Calculated properties

Hf4Se7Te (space group P3m1, No. 156), neutral vacancy on the Hf sublattice (V_Hf) (site 3 of 4), 36-atom cell, from the pure elements by r2SCAN+D3(BJ) -> defect formation enthalpy ΔH_f 8.26 eV
kingstonite (Rh3S4) (space group C2/m), neutral Rh-on-S antisite (site 2 of 4), 42-atom cell, S-rich by HSE06 (remark: doubtful: it includes the strain energy of another functional's geometry) -> defect formation enthalpy ΔH_f 5.47 eV
CdZn3S2Te2 (space group Pm, No. 6), neutral Zn on the S site (Zn_S) (next to 1 Cd and 3 Zn), 32-atom cell, from the pure elements by BLYP (remark: doubtful: it includes the strain energy of another functional's geometry) -> defect formation enthalpy ΔH_f 3.48 eV
ScRh4Ga3 (space group Pmmm), neutral Rh-on-Ga antisite (next to 4 Ga, 8 Rh and 2 Sc), 32-atom cell, from the pure elements by r2SCAN -> defect formation enthalpy ΔH_f 1.62 eV